Calculated properties

compound; space group; system; theory; remark; result
ScV2Ga4(101); I4/mmm, tetragonal; 2 Ga termination above V; r²SCAN; -; on-site magnetic moment μ of the outermost V atoms 2.01 Bohr magnetons
hafnon (HfSiO4); -; B incorporated on the O sublattice; HSE; further charges may be stable; "(+/3+) CTL above the VBM 3.82 eV; (+/3+) CTL below the CBM 3.41 eV; (-/+) CTL above the VBM 4.61 eV; (-/+) CTL below the CBM 2.62 eV; (2-/-) CTL above the VBM 5.53 eV; (2-/-) CTL below the CBM 1.71 eV"
stannite Cu2ZnSiS4; I-42m; interstitial H; r2SCAN with HSE06 band edges; -; "zero-phonon energy for hole capture at a centre of charge 0 1.53 eV; lattice reorganization energy λ (h⁺ capture, initial q = 0) 1.27 eV"
MnPt7; Fm-3m; (111) surface, ending in MnPt3 over 4 Pt and, on the other side, ending in 4 Pt over MnPt3; r²SCAN; -; "average surface formation energy 1.68 J/m²; mean tensile surface stress averaged over in-plane directions 4.6 N/m"